DFT results

Task: estimate the DD-PBE0 on HSE06 geometries result for C on N's site next to O on N's site in wurtzite AlN (P63mc) (charge +1, spin 1/2, about C1 symmetry, nucleus: Al with 3 N at 1.86 to 1.89 Å and 1 C at 2.04 Å, 2.04 Å from the atom with the most spin) (remark: the isotropic part lacks core polarization).
Answer: isotropic ²⁷Al hyperfine coupling a 50.0 MHz and axial ²⁷Al hyperfine coupling b (A∥ = a + 2b) 18.6 MHz

Task: estimate the HSE06 result for Ca on Al's site next to Si on Al's site in α-Al2O3 (R-3c) (charge +1, spin 1/2, about C1 symmetry, nucleus: Al with 6 O at 1.85 to 1.99 Å, 1.87 Å from the atom with the most spin) (remark: the isotropic part lacks core polarization).
Answer: isotropic ²⁷Al hyperfine coupling a -11.9 MHz and axial ²⁷Al hyperfine coupling b (A∥ = a + 2b) 0.76 MHz